Lu4AlNbO10 in Cc, (100) in-plane biaxial strain of -3.6%
functional: SevenNet-l3i5 (machine-learned potential)
V/N: 13.6 Å³/atom